Calculated properties

symmetrically dimerized bare diamond(100)(2×1) surface, Cl atom (in BCl2; bonded to B; one of 2 alike) of reacted BCl3 (split into BCl2 (on C) and Cl (on C)), adsorbate coverage of 0.99 per nm²
functional: r2SCAN+rVV10
remark: other products may be lower
chlorine–boron bond length: 1.75 angstrom
vertical position with respect to the top non-H surface atom prior to adsorption: 2.4 angstrom